{"compound": "Ag2Co6CuIrAl6", "space_group": "No. 107", "method": "EV93", "density of states within about 0.4 eV of the Fermi level [states/eV per atom]": 0.629, "spin polarisation near the Fermi level [%]": -40.37, "largest spin moment on one atom [μB]": 1.748}
{"compound": "Ru2Al3", "space_group": "No. 139", "method": "AM05", "density of states within about 0.4 eV of the Fermi level [states/eV per atom]": 0.349}